Formula & Symmetry & Case & Theory & Result \\
\hline
HfYP₂ & R3̄m & - & HISS+SOC & mean density of states in a window of roughly ±0.2 eV centred on E_F 0.282 states/eV per atom; ⟨v_F⟩ 8.379 10⁵ m/s \\
LaLuO₂ (112̄0) surface & R3̄m & 5.1 Å thin film & r2SCAN+D4 & mean density of states in a window of roughly ±0.2 eV centred on E_F 0.494 states/eV per atom \\